Relaxed structures from a DFT study of the reaction NH2N(CH3)2(g) → NH2* + N(CH3)2* (dissociative adsorption; NH2 goes to the N atom and N(CH3)2 to the Ga atom) at two bonded surface atoms (bare Ga and bare N) on clean GaN(10-10)

They can include metastable forms and reference structures, such as a clean host or a free molecule. Learned potentials proposed many of the starting structures, and made any amorphous part.

A slab (C2Ga48H24N50), relaxed in r2SCAN+rVV10 with the first 48 atoms held:
124
Lattice="12.7076 0 0 0 10.3482 0 0 0 25" pbc="T T F"
H 0 4.658 6
H 3.177 4.658 6
H 6.354 4.658 6
H 9.531 4.658 6
H 0 9.832 6
H 3.177 9.832 6
H 6.354 9.832 6
H 9.531 9.832 6
H 0 2.281 6.529
H 3.177 2.281 6.529
H 6.354 2.281 6.529
H 9.531 2.281 6.529
H 0 7.455 6.529
H 3.177 7.455 6.529
H 6.354 7.455 6.529
H 9.531 7.455 6.529
Ga 0 0 7.483
Ga 3.177 0 7.483
Ga 6.354 0 7.483
Ga 9.531 0 7.483
N 0 1.949 7.483
N 3.177 1.949 7.483
N 6.354 1.949 7.483
N 9.531 1.949 7.483
Ga 0 5.174 7.483
Ga 3.177 5.174 7.483
Ga 6.354 5.174 7.483
Ga 9.531 5.174 7.483
N 0 7.123 7.483
N 3.177 7.123 7.483
N 6.354 7.123 7.483
N 9.531 7.123 7.483
Ga 1.589 2.587 8.4
Ga 4.765 2.587 8.4
Ga 7.942 2.587 8.4
Ga 11.119 2.587 8.4
N 1.589 4.536 8.4
N 4.765 4.536 8.4
N 7.942 4.536 8.4
N 11.119 4.536 8.4
Ga 1.589 7.761 8.4
Ga 4.765 7.761 8.4
Ga 7.942 7.761 8.4
Ga 11.119 7.761 8.4
N 1.589 9.71 8.4
N 4.765 9.71 8.4
N 7.942 9.71 8.4
N 11.119 9.71 8.4
N 1.587 1.924 10.211
N 4.771 1.925 10.211
N 7.936 1.928 10.23
N 11.131 1.928 10.233
Ga 1.586 5.129 10.244
Ga 4.769 5.129 10.243
Ga 11.121 5.127 10.248
N 1.582 7.095 10.217
N 4.772 7.095 10.216
N 7.941 7.097 10.223
N 11.118 7.096 10.221
Ga 1.582 10.315 10.236
Ga 4.771 10.317 10.235
Ga 11.119 10.313 10.248
Ga 7.939 5.128 10.25
Ga 7.94 10.313 10.25
Ga 0.025 2.582 11.141
Ga 3.178 2.593 11.104
Ga 6.337 2.585 11.135
Ga 9.534 2.585 11.109
N 3.178 4.531 11.149
Ga 3.178 7.744 11.088
Ga 6.353 7.759 11.107
Ga 9.53 7.761 11.105
Ga 12.705 7.761 11.103
N 3.179 9.678 11.131
N 0.001 4.518 11.165
N 6.352 4.523 11.172
N 9.531 4.522 11.168
N 0.001 9.699 11.171
N 6.347 9.698 11.177
N 9.529 9.698 11.172
N 3.187 1.906 12.904
N 6.339 1.914 13.028
N 9.538 1.908 13.006
N 0 7.074 12.992
N 3.183 7.081 12.981
N 6.343 7.086 13.003
N 9.529 7.081 12.998
Ga 3.165 10.318 12.992
N 0.04 1.912 13.05
Ga 0.023 5.114 13.085
Ga 3.182 5.117 13.067
Ga 6.324 5.121 13.097
Ga 9.531 5.13 13.09
Ga 0.002 10.317 13.092
Ga 6.35 10.321 13.092
Ga 9.53 10.31 13.097
Ga 7.939 2.732 13.63
Ga 11.138 2.727 13.637
Ga 1.592 7.893 13.607
Ga 4.755 7.914 13.626
Ga 7.938 7.9 13.629
Ga 11.122 7.898 13.626
Ga 1.672 2.68 13.781
Ga 4.729 2.676 13.782
N 1.6 4.516 13.897
N 4.751 4.515 13.92
N 7.935 4.524 13.896
N 11.125 4.52 13.897
N 1.607 9.687 13.885
N 4.734 9.716 13.924
N 7.935 9.691 13.909
N 11.123 9.689 13.908
H 4.078 0.72 15.251
N 4.044 1.718 15.555
N 2.673 2.148 15.817
H 1.888 0.211 15.983
H 3.365 4.12 16.001
H 4.577 1.793 16.424
C 1.958 1.118 16.588
C 2.762 3.412 16.569
H 1.759 3.818 16.678
H 0.95 1.488 16.783
H 2.463 0.933 17.544
H 3.205 3.223 17.556

A slab (C2Ga48H24N50), relaxed in r2SCAN+rVV10 with the first 48 atoms held:
124
Lattice="12.7076 0 0 0 10.3482 0 0 0 25" pbc="T T F"
H 0 4.658 6
H 3.177 4.658 6
H 6.354 4.658 6
H 9.531 4.658 6
H 0 9.832 6
H 3.177 9.832 6
H 6.354 9.832 6
H 9.531 9.832 6
H 0 2.281 6.529
H 3.177 2.281 6.529
H 6.354 2.281 6.529
H 9.531 2.281 6.529
H 0 7.455 6.529
H 3.177 7.455 6.529
H 6.354 7.455 6.529
H 9.531 7.455 6.529
Ga 0 0 7.483
Ga 3.177 0 7.483
Ga 6.354 0 7.483
Ga 9.531 0 7.483
N 0 1.949 7.483
N 3.177 1.949 7.483
N 6.354 1.949 7.483
N 9.531 1.949 7.483
Ga 0 5.174 7.483
Ga 3.177 5.174 7.483
Ga 6.354 5.174 7.483
Ga 9.531 5.174 7.483
N 0 7.123 7.483
N 3.177 7.123 7.483
N 6.354 7.123 7.483
N 9.531 7.123 7.483
Ga 1.589 2.587 8.4
Ga 4.765 2.587 8.4
Ga 7.942 2.587 8.4
Ga 11.119 2.587 8.4
N 1.589 4.536 8.4
N 4.765 4.536 8.4
N 7.942 4.536 8.4
N 11.119 4.536 8.4
Ga 1.589 7.761 8.4
Ga 4.765 7.761 8.4
Ga 7.942 7.761 8.4
Ga 11.119 7.761 8.4
N 1.589 9.71 8.4
N 4.765 9.71 8.4
N 7.942 9.71 8.4
N 11.119 9.71 8.4
N 1.586 1.921 10.218
N 4.766 1.922 10.219
N 7.945 1.922 10.218
N 11.12 1.924 10.222
Ga 1.587 5.14 10.242
Ga 4.767 5.138 10.24
Ga 7.943 5.14 10.244
Ga 11.119 5.133 10.247
N 1.597 7.102 10.225
N 4.764 7.096 10.219
N 7.932 7.102 10.226
N 11.118 7.097 10.219
Ga 1.59 10.303 10.246
Ga 4.766 10.303 10.245
Ga 7.941 10.302 10.245
Ga 11.119 10.307 10.247
Ga 0.001 2.586 11.106
Ga 3.175 2.581 11.099
Ga 6.357 2.584 11.099
Ga 9.53 2.587 11.105
Ga 0.002 7.76 11.1
Ga 3.195 7.761 11.135
Ga 6.333 7.759 11.138
Ga 9.526 7.76 11.102
N 0.003 4.522 11.168
N 3.178 4.518 11.155
N 6.354 4.52 11.159
N 9.529 4.522 11.167
N 0 9.697 11.166
N 3.177 9.697 11.159
N 6.355 9.695 11.157
N 9.531 9.696 11.165
N 0.003 1.908 12.999
N 3.171 1.903 12.988
N 6.362 1.902 12.987
N 9.53 1.907 12.998
N 3.189 7.084 13.008
N 6.332 7.086 13.012
N 9.531 7.079 12.995
N 12.701 7.078 12.992
Ga 0.002 5.134 13.089
Ga 3.174 5.141 13.051
Ga 6.358 5.143 13.064
Ga 9.53 5.134 13.091
Ga 0.005 10.307 13.089
Ga 3.199 10.293 13.079
Ga 6.338 10.291 13.076
Ga 9.525 10.306 13.089
Ga 1.592 2.732 13.63
Ga 4.768 2.705 13.613
Ga 7.94 2.73 13.629
Ga 11.119 2.726 13.633
Ga 1.591 7.897 13.607
Ga 7.932 7.897 13.613
Ga 11.116 7.906 13.628
N 1.599 4.525 13.906
N 4.767 4.502 13.879
N 7.936 4.522 13.904
N 11.12 4.516 13.899
Ga 4.757 7.849 13.875
N 1.596 9.686 13.893
N 4.769 9.702 13.895
N 7.937 9.687 13.894
N 11.12 9.695 13.895
H 4.286 5.334 15.546
H 6.503 6.195 15.854
N 4.684 7.259 15.888
H 2.978 6.209 15.952
N 3.948 6.043 16.222
H 6.639 7.954 16.186
H 3.053 8.536 16.274
C 6.06 7.046 16.375
H 4.638 9.27 16.474
C 4.064 8.363 16.647
H 6.035 6.837 17.447
H 4.031 8.089 17.704

A slab (C2Ga48H24N50), relaxed in r2SCAN+rVV10 with the first 48 atoms held:
124
Lattice="12.7076 0 0 0 10.3482 0 0 0 25" pbc="T T F"
H 0 4.658 6
H 3.177 4.658 6
H 6.354 4.658 6
H 9.531 4.658 6
H 0 9.832 6
H 3.177 9.832 6
H 6.354 9.832 6
H 9.531 9.832 6
H 0 2.281 6.529
H 3.177 2.281 6.529
H 6.354 2.281 6.529
H 9.531 2.281 6.529
H 0 7.455 6.529
H 3.177 7.455 6.529
H 6.354 7.455 6.529
H 9.531 7.455 6.529
Ga 0 0 7.483
Ga 3.177 0 7.483
Ga 6.354 0 7.483
Ga 9.531 0 7.483
N 0 1.949 7.483
N 3.177 1.949 7.483
N 6.354 1.949 7.483
N 9.531 1.949 7.483
Ga 0 5.174 7.483
Ga 3.177 5.174 7.483
Ga 6.354 5.174 7.483
Ga 9.531 5.174 7.483
N 0 7.123 7.483
N 3.177 7.123 7.483
N 6.354 7.123 7.483
N 9.531 7.123 7.483
Ga 1.589 2.587 8.4
Ga 4.765 2.587 8.4
Ga 7.942 2.587 8.4
Ga 11.119 2.587 8.4
N 1.589 4.536 8.4
N 4.765 4.536 8.4
N 7.942 4.536 8.4
N 11.119 4.536 8.4
Ga 1.589 7.761 8.4
Ga 4.765 7.761 8.4
Ga 7.942 7.761 8.4
Ga 11.119 7.761 8.4
N 1.589 9.71 8.4
N 4.765 9.71 8.4
N 7.942 9.71 8.4
N 11.119 9.71 8.4
N 1.594 1.927 10.223
N 4.765 1.922 10.218
N 7.933 1.928 10.226
N 11.117 1.923 10.219
Ga 1.59 5.129 10.245
Ga 4.767 5.13 10.244
Ga 7.941 5.129 10.245
Ga 11.12 5.132 10.247
N 1.587 7.096 10.219
N 4.766 7.097 10.219
N 7.945 7.096 10.219
N 11.12 7.098 10.221
Ga 1.588 10.313 10.243
Ga 4.766 10.311 10.242
Ga 7.942 10.314 10.244
Ga 11.119 10.307 10.247
Ga 0.001 2.586 11.1
Ga 3.193 2.583 11.13
Ga 6.334 2.583 11.136
Ga 9.526 2.586 11.102
Ga 0.001 7.76 11.105
Ga 3.176 7.759 11.1
Ga 6.357 7.761 11.101
Ga 9.53 7.761 11.105
N 0.002 4.522 11.168
N 3.178 4.521 11.159
N 6.354 4.52 11.158
N 9.532 4.522 11.166
N 0.001 9.696 11.166
N 3.177 9.695 11.159
N 6.355 9.696 11.16
N 9.529 9.696 11.167
N 3.183 1.91 12.999
N 6.332 1.913 13.012
N 9.53 1.905 12.995
N 12.701 1.904 12.992
N 0.002 7.079 12.999
N 3.173 7.076 12.988
N 6.362 7.077 12.987
N 9.53 7.081 12.998
Ga 0.007 5.132 13.092
Ga 3.197 5.121 13.072
Ga 6.342 5.121 13.072
Ga 9.527 5.132 13.09
Ga 0.001 10.306 13.088
Ga 3.176 10.313 13.067
Ga 6.355 10.317 13.072
Ga 9.529 10.308 13.09
Ga 1.589 2.722 13.606
Ga 7.932 2.723 13.615
Ga 11.115 2.73 13.628
Ga 1.592 7.903 13.627
Ga 4.768 7.888 13.612
Ga 7.94 7.905 13.629
Ga 11.12 7.9 13.632
Ga 4.75 2.668 13.854
N 1.6 4.512 13.902
N 4.772 4.529 13.892
N 7.938 4.514 13.894
N 11.121 4.52 13.897
N 1.594 9.694 13.901
N 4.767 9.679 13.881
N 7.937 9.696 13.905
N 11.12 9.69 13.898
H 4.184 0.24 15.926
H 2.771 1.298 15.944
N 4.635 2.282 15.909
H 4.447 4.248 15.899
H 6.42 1.177 15.973
H 6.607 2.955 16.154
C 3.781 1.164 16.339
C 6.005 2.083 16.42
H 3.12 3.487 16.39
N 4.129 3.504 16.541
H 3.742 1.143 17.431
H 5.978 1.994 17.507
